With r2SCAN, we obtain for CrCu3Te2Se2 in #35 an average distance between Te and its 4 nearest neighbours of 2.562 Å.
Calculations on LaScCo4Ni2C2 in #139 with PBEsol (remark: doubtful: the cell and its end members may not have kept one structure) yield a ScCo2NiC–LaCo2NiC mixing energy (P4/mmm endmembers as reference) of 24.35 meV per atom.
With HSE06, we obtain for Ga2AlInP4 in #8 (remark: doubtful: it includes the strain energy of another functional's geometry) a GaAlP2–GaInP2 mixing energy (C2/m endmembers as reference) of 11.74 meV per atom.
With HSE06, we obtain for TaRu3 in #194 a density of states within about 0.2 eV of the Fermi energy of 0.760 states/eV per atom.